Calculated properties

crystal & space group & method & remark & result \\
\hline
Heusler Ru2MnSi & Fm-3m & DFT (r2SCAN) & - & upper limit of the phonon spectrum 371 cm-1; mean phonon frequency 231 cm-1; T$_D$ derived from the average phonon frequency 443 K; width of the largest phonon bandgap 0 cm-1; vibrational zero-point energy 42.9 meV per atom; specific heat at constant volume at 298 K 0.313 J/(g K) \\
CuVO3 & Im-3 & DFT (r2SCAN) & has imaginary modes; may be too low, without LO-TO splitting & upper limit of the phonon spectrum 655 cm-1 \\
CrGa$_2$InS$_6$ & C2/c & DFT (r2SCAN) & - & upper limit of the phonon spectrum 410 cm-1; highest zone-centre LO frequency 410 cm-1; mean phonon frequency 223 cm-1; T$_D$ derived from the average phonon frequency 428 K; width of the largest phonon bandgap 0 cm-1; vibrational zero-point energy 41.5 meV per atom \\
AgLa$_3$O$_6$ & P2/m & DFT (r2SCAN) & - & upper limit of the phonon spectrum 636 cm-1; highest zone-centre LO frequency 636 cm-1 \\